Simulation summary

* InMe3 adsorbed on fluorinated monoclinic ZrO2(-111), with 18.0 F per nm², coverage 0.75 per nm², reacted: split into InC2H6 (on F) and CH3 (on Zr), 1 In-C bond opened: RPBE-D3//r²SCAN+rVV10 (remark: not checked against measurements; the surface is metastable, as it has a lower form; other products may be lower) reactive adsorption energy from the gas (negative if exothermic) -0.75 eV
* polar orthorhombic (Pca21) Hf0.5Zr0.5O2 with Nb on 6.25% of the cation sites and N on 3.12% of the anion sites, stress-free, one quasi-random Hf15Zr15Nb2O62N2 cell, uniform polarization reversal with the polar and spacer layers swapping roles: HSE06 on r²SCAN+rVV10 geometries (remark: not checked against measurements; may be too low, as this method's own top may lie elsewhere; another path to the same state is lower) switching barrier 39.1 meV per formula unit